Computed values

hydroxylated monoclinic HfO2(-111) surface (2.3 terminal OH/nm², 2.3 bridging OH/nm²), Cl atom (in CH3Cl2Si; bonded to Si, and to Hf of the surface) of reacted SiMeCl3 (split into CH3Cl2Si (on Hf and O) and Cl (on Hf)), adsorbed at an areal density of 0.76/nm²; PBEsol ΔSCF on r²SCAN+rVV10 geometries (remark: its lab check passed, but had no case like this; other products may be lower); BE(Cl 2p3/2) relative to E_vac of the surface prior to adsorption (single-line experimental calibration): 205.08 eV
Ru(0001)-p(2×2)-O (θ = 1/4, hcp sites), Cl atom (bonded to 3 Ru of the surface; one of 2 alike) of reacted WCl6 (split into Cl4W (on O and Ru) and 2 × Cl (on Ru)), adsorbed at an areal density of 0.99/nm²; r²SCAN ΔSCF on r²SCAN+rVV10 geometries (remark: its lab check passed, but had no case like this; other products may be lower); Cl 2p3/2 core-level binding energy (CLBE, Fermi-level reference, aligned to one measured peak): 198.34 eV
TaN(100) (cubic, clean, distorted), Cl atom (bonded to Ta) of intact adsorbed TaCl5, adsorbed at an areal density of 0.65/nm²; RPBE ΔSCF on r²SCAN+rVV10 geometries (remark: its lab check passed, but had no case like this; the thin slab distorts; the surface is metastable, as it has a lower form; the slab is probably too thin, so it may be 0.4 eV off; a charge-transfer final state, so the main line may lie higher); Cl 2p3/2 core-level binding energy (CLBE, Fermi-level reference, aligned to one measured peak): 197.82 eV
Si(110):H with a single H on every topmost Si atom, Cl atom (bonded to Si of the surface; one of 2 alike) of reacted Cl2 (split into 2 × Cl (on Si)), adsorbed at an areal density of 0.80/nm²; PBEsol ΔSCF on r²SCAN+rVV10 geometries (remark: other products may be lower); BE(Cl 2p3/2) relative to E_vac of the surface prior to adsorption (single-line experimental calibration): 203.92 eV
pristine (0001) facet of hexagonal-phase La2O3, Cl atom (bonded to 3 La of the surface) of reacted SiCl4 (split into Cl3Si (on La and O) and Cl (on La)), adsorbed at an areal density of 0.83/nm²; PBEsol ΔSCF on r²SCAN+rVV10 geometries (remark: its lab check passed, but had no case like this; other products may be lower; a little less sure, as it converged slowly); BE(Cl 2p3/2) relative to E_vac of the surface prior to adsorption (single-line experimental calibration): 202.39 eV
hydroxylated monoclinic ZrO2(-111), with 4.5 bridging OH per nm², Cl atom (in HCl; bonded to H, and to Zr of the surface; accepting an H bond from O, donating an H bond to O) of reacted SOCl2 (split into OS (on O and Zr), HCl (with H from the slab, on Zr) and Cl (on Zr)), coverage 0.75 per nm²; r²SCAN ΔSCF on r²SCAN+rVV10 geometries (remark: its lab check passed, but had no case like this; other products may be lower); BE(Cl 2p3/2) relative to E_vac of the surface prior to adsorption (single-line experimental calibration): 204.92 eV
uncovered (111) face of palladium, Cl atom (in Cl2Si; bonded to Si; one of 2 alike) of reacted SiH2Cl2 (split into Cl2Si (on Pd) and 2 × H (on Pd)), adsorbed at an areal density of 0.95/nm²; RPBE ΔSCF on r²SCAN+rVV10 geometries (remark: its lab check passed, but had no case like this; other products may be lower); Cl 2p3/2 core-level binding energy (CLBE, Fermi-level reference, aligned to one measured peak): 198.66 eV
uncovered (111) face of copper, Cl atom (bonded to 3 Cu of the surface) of the adsorbed product of the step BCl3 → BCl2* + Cl*, adsorbed at an areal density of 1.14/nm²; PBEsol ΔSCF on r²SCAN+rVV10 geometries (remark: its lab check passed, but had no case like this; the product may have lower forms); Cl 2p3/2 core-level binding energy (CLBE, Fermi-level reference, aligned to one measured peak): 198.43 eV
fluorinated wurtzite ZnO(10-10), with 11.9 F per nm², Cl atom (in Cl3Si; bonded to Si; one of 3 alike) of reacted SiCl4 (split into Cl3Si (on O) and Cl (on Zn)), coverage 0.75 per nm²; PBEsol ΔSCF on r²SCAN+rVV10 geometries (remark: its lab check passed, but had no case like this; the surface is metastable, as it has a lower form; other products may be lower); BE(Cl 2p3/2) relative to E_vac of the surface prior to adsorption (single-line experimental calibration): 206.55 eV
bare Mo(110), Cl atom (bonded to 3 Mo of the surface) of reacted SiH3Cl (split into SiH2 (on Mo), H (on Mo) and Cl (on Mo)), coverage 0.89 per nm²; RPBE ΔSCF on r²SCAN+rVV10 geometries (remark: its lab check passed, but had no case like this; other products may be lower); Cl 2p3/2 core-level binding energy (CLBE, Fermi-level reference, aligned to one measured peak): 199.40 eV
hydroxylated β-Ga2O3(010) at a terminal OH coverage of 5.8 nm⁻² and a bridging OH coverage of 5.8 nm⁻², Cl atom (bonded to Ga of the surface; accepting 3 H bonds from O) of reacted HCl (split into Cl (on Ga) and H (on O)), adsorbed at an areal density of 0.73/nm²; r²SCAN ΔSCF on r²SCAN+rVV10 geometries (remark: its lab check passed, but had no case like this; other products may be lower); BE(Cl 2p3/2) relative to E_vac of the surface prior to adsorption (single-line experimental calibration): 203.36 eV
bare CoSi2(111), ending in a Si-Co-Si trilayer, Cl atom (bonded to Al, and to Si of the surface; one of 2 alike) of intact adsorbed AlMeCl2, coverage 0.91 per nm²; r²SCAN ΔSCF on r²SCAN+rVV10 geometries (remark: its lab check passed, but had no case like this; at best metastable, as a reacted form is lower); Cl 2p3/2 core-level binding energy (CLBE, Fermi-level reference, aligned to one measured peak): 199.02 eV
bare (0001) face of beta-Si3N4, Cl atom (in Cl2Si; bonded to Si) of the adsorbed product of the step SiCl3* → SiCl2* + Cl* (earlier: Si2Cl6 dissociates at its bond to SiCl3; SiCl3 = trichlorosilyl), adsorbed at an areal density of 0.67/nm²; HSE06 ΔSCF on r²SCAN+rVV10 geometries (remark: its lab check passed, but had no case like this; the surface is metastable, as it has a lower form; the product may have lower forms); BE(Cl 2p3/2) relative to E_vac of the surface prior to adsorption (single-line experimental calibration): 205.32 eV
pristine GaN (10-10) facet, Cl atom (bonded to Cl) of intact adsorbed Cl2, adsorbed at an areal density of 1.01/nm²; PBEsol ΔSCF on r²SCAN+rVV10 geometries (remark: its lab check passed, but had no case like this; at best metastable, as a reacted form is lower; less sure, as electrons probably drifted into a level that the hole pulls down); BE(Cl 2p3/2) relative to E_vac of the surface prior to adsorption (single-line experimental calibration): 202.56 eV
bare α-Al2O3(0001), Cl atom (bonded to W, and to Al of the surface; one of 2 alike) of intact adsorbed WOCl4, coverage 0.73 per nm²; HSE06 ΔSCF on r²SCAN+rVV10 geometries (remark: its lab check passed, but had no case like this; partly dissociated, with a bond stretched by over 18%; at best metastable, as a reacted form is lower; a bond of the surface opens); BE(Cl 2p3/2) relative to E_vac of the surface prior to adsorption (single-line experimental calibration): 204.75 eV